{"formula": "full-Heusler Co2MnSi", "case": "dilute limit of P doping", "xc": "r2SCAN", "remark": "it replaces Si", "solution enthalpy at the solid solubility limit [eV]": 0.37, "relaxation volume ΔV_rel [Å³ per solute atom]": -0.2}
{"formula": "Ga2Sn3Cl8", "sg": "C2/m", "xc": "r²SCAN+rVV10", "E_above_hull [meV atom⁻¹]": 131, "cohesive energy [eV per atom]": 3.09, "ρ [g cm⁻³]": 3.34, "DFT+SOC formation energy [eV per atom]": -1.006}
{"formula": "(0 1 3)-oriented Au2P4Sr surface", "sg": "Fddd", "case": "P-terminated, with P and SrAu2 beneath, from the bulk band edges", "xc": "r2SCAN", "valence band maximum below the vacuum level [eV]": 4.29}
{"formula": "monoclinic HfO2", "case": "Sc_Hf-Cu_i complex", "xc": "HSE06", "total magnetisation (charge state +2) [μB]": 0, "total magnetisation (charge state +1) [μB]": 1, "total magnetisation (charge state 0) [μB]": 0, "total magnetisation (charge state -2) [μB]": 0}